According to r2SCAN, PuPdPH (P6̄m2) has a volume per atom of 15 Å³ per atom.
At the r2SCAN+rVV10 level, Fr₂TlBr₃ (C2/m) shows a volume per atom of 45 Å³ per atom.
According to r2SCAN+rVV10, FrNiPS4 (I4/mcm) has a volume per atom of 31 Å³ per atom.
At the r2SCAN+rVV10 level, Cs₃Lu₂Cl₉ (R3̄c) shows a volume per atom of 30 Å³ per atom.
According to r2SCAN, La₃CoIn₃Sn₂ (P6̄2m) has a volume per atom of 27 Å³ per atom.
According to r2SCAN, HfRuIrZn (Pmmm) has a volume per atom of 15 Å³ per atom.
According to r2SCAN+rVV10, KNaPo (Pnma) has a volume per atom of 36 Å³ per atom.
According to r2SCAN, SrAg₂BSe₄ (I222) has a volume per atom of 22 Å³ per atom.
According to r2SCAN, Zr4MoZn3 (P4/mmm) has a volume per atom of 19 Å³ per atom.
According to r2SCAN+rVV10, Ba₂ScAs₂ (Ibam) has a volume per atom of 32 Å³ per atom.
At the r2SCAN+rVV10 level, AgBi₄Te₇ (P3̄m1) shows a volume per atom of 33 Å³ per atom.
According to r2SCAN, Ca₂Pt₆Si₃ (P6̄2m) has a volume per atom of 18 Å³ per atom.
According to r2SCAN+rVV10, bismuth arsenide (Fm3̄m) has a volume per atom of 26 Å³ per atom.
According to r2SCAN, Fe₃Al₉Si (P6₃/mmc) has a volume per atom of 14 Å³ per atom.
At the r2SCAN level, La2Rh5InSi2 (P4/mbm) shows a volume per atom of 18 Å³ per atom.
At the r2SCAN level, AgIn(BF4)2 (P-3) shows a volume per atom of 15 Å³ per atom.
At the r2SCAN level, LuCuSb₂ (P4/nmm) shows a volume per atom of 22 Å³ per atom.
At the r2SCAN level, Rb₂NaRh₃F₁₂ (R3̄m) shows a volume per atom of 16 Å³ per atom.
At the r2SCAN level, Mn₄Zn₉ (I4̄3m) shows a volume per atom of 14 Å³ per atom.
According to r2SCAN, Ag2PbRhF8 (P2/m) has a volume per atom of 14 Å³ per atom.
At the r2SCAN+rVV10 level, KBrCl (C2/m) shows a volume per atom of 33 Å³ per atom.
At the r2SCAN level, Li2MnSbSe4 (P2/m) shows a volume per atom of 21 Å³ per atom.
According to r2SCAN, Sc₂PtCuGa₄ (Amm2) has a volume per atom of 16 Å³ per atom.
At the r2SCAN level, IrInSn₃ (Pmma) shows a volume per atom of 24 Å³ per atom.